First-principles data

- Zr2CN [P4/mmm], no spin: DFT (r2SCAN) modulus of rigidity (G) 184 GPa, Young's modulus 443 GPa
- UO [R-3m, #166], NSP calculation: DFT (r2SCAN) crystal density 15.28 g/cc, cohesive energy of the solid 6.40 eV per atom, DOS at the Fermi level 2.383 per eV per atom [expt.: UO (NaCl type, Fm-3m): density = 14.1 g/cm³ (X-ray)]
- Na2CaSnSe4 [P2/m, #10]: r2SCAN+rVV10 crystal density 4.37 g/cc, E_compound − E_competing phases 44 meV/atom, cohesive energy of the solid 3.60 eV per atom
- Fe2VO4 [Imma], element: V: PBEsol+U+V (U and V by linear response) highest PBEsol+U+V on-site magnetic moment 3.69 μ_B
- Zr7B10S2 [P-6m2, #187]: DFT (PBE) V/N 12 Å³/atom
- KNiCl3 [P63/mmc]: r2SCAN+rVV10 theoretical lowest direct bandgap 2.50 eV
- La2NiO3F2 [Cccm, #66]: r2SCAN+U crystal density 6.60 g/cc, E_compound − E_competing phases 108 meV/atom
- K2Li3Mn4O10 [P1, #1]: r2SCAN+U crystal density 3.50 g/cc
- ScNi5 [P6/mmm, #191]: DFT (r2SCAN) K0 178 GPa
- K4SrU3O12 [Im-3m, #229]: hybrid DFT (HSE06) theoretical lowest direct bandgap 4.00 eV
- Si(OH)4 [I-4, #82]: r2SCAN+rVV10 V/N 10 Å³/atom
- Li3NiCu5Ge3 [P-6m2, #187]: DFT (r2SCAN) net spin moment 0.0 Bohr magnetons per atom
- TlCu2NbS4 [Ama2, #40], gap: HSE06, wavelength: 470, thickness: 500: r2SCAN+rVV10 with independent particles and HSE06's gap variation of the optical absorption onset with polarisation 0.15 eV, α at λ = 470 nm 0.94 per μm, theoretical maximum solar cell efficiency for a film 500 nm thick 9.8 %, IPA optical dielectric constant 7.07
- Cs3Na2Os2O11 [P1]: DFT (r2SCAN) (remark: the magnetic order is undecided) maximum on-site magnetic moment 0.75 μ_B, saturation magnetic polarisation Js 0.03 T, magnetic energy difference ΔE = E_other − EFM (lowest-energy other order) 0.0 meV per magnetic atom
- La2O2(CO3) [Imm2, #44]: DFT (r2SCAN) crystal density 5.21 g/cc, E_compound − E_competing phases 176 meV/atom, cohesive energy of the solid 6.58 eV per atom
- ordered CuSe0.5S1.5 [P21/m, #11]: r2SCAN+rVV10 crystal density 4.62 g/cc, E_compound − E_competing phases 76 meV/atom, cohesive energy of the solid 3.49 eV per atom, DOS at the Fermi level 0.10 per eV per atom
- CaAgPb [Pnma, #62]: DFT (r2SCAN) V/N 26 Å³/atom
- IrO2F2 [P21/c, #14]: DFT (r2SCAN) crystal density 7.17 g/cc, E_compound − E_competing phases 81 meV/atom, cohesive energy of the solid 3.98 eV per atom, DOS at the Fermi level 0.13 per eV per atom
- Rb2MnCl6 [Fm-3m, #225]: r2SCAN+rVV10 theoretical lowest direct bandgap 1.45 eV
- LiCuFe2Se4 [I-4, #82]: r2SCAN+rVV10 maximum on-site magnetic moment 3.45 μ_B, saturation magnetic polarisation Js 0.00 T, magnetic energy difference ΔE = E_other − EFM (lowest-energy other order) -421 meV per magnetic atom
- rock salt CsBr [Fm-3m, #225]: hybrid DFT (HSE06) theoretical band gap Eg 5.5 eV [expt.: CsBr (Pm-3m): band gap = 7.3 eV]
- PbFCl-type EuBrF [P4/nmm, #129]: r2SCAN+rVV10 heat of formation -3.3 eV per atom
- alpha-SnSe [Pnma, #62]: DD-RSH-CAM with spin-orbit coupling theoretical band gap Eg 0.9 eV [expt.: band gap = 0.9 eV (Pnma, indirect)]
- LiNi2O4 [Imma]: DFT (r2SCAN) theoretical lowest direct bandgap 0.67 eV